DFT results

[RPBE] W solute at the Σ13(431)[-111] symmetric tilt grain boundary of fcc Cu, 1.02 solute atoms/nm² (remark: the same calculation in r2SCAN missed its lab check): segregation energy at the most stable site, relative to the most stable site in bulk Cu (negative = bound) = -0.26 eV
[RPBE] Ag diffusion along the coincidence interface of Cu(111) with bcc Ta(110), 14:10 surface unit cells, twist angle 10.2°, in-plane strain in Ta of 3.1% and -2.7% (remark: the same calculation in r2SCAN missed its lab check; an idealized interface): energy of the segregated solute minus that at its most stable site in bulk Cu = -0.20 eV
[RPBE] C diffusion along the coincidence interface of Cu(111) with β-Si3N4(0001), matched at 9:1 surface cells, rotated by 0°, Si3N4 strained by -0.3% and -0.3% (remark: the same calculation in r2SCAN missed its lab check; an idealized interface): energy of the segregated solute minus that at its most stable site in bulk Cu = -0.98 eV
[RPBE] Zr diffusion along the coincidence interface of Cu(111) with Ta-terminated WC-type TaN(0001), 4:3 coincidence cell, rotation angle 30°, TaN strained by -0.6% and -0.6% (remark: the same calculation in r2SCAN missed its lab check; an idealized interface): energy of the segregated solute minus that at its most stable site in bulk Cu = -0.38 eV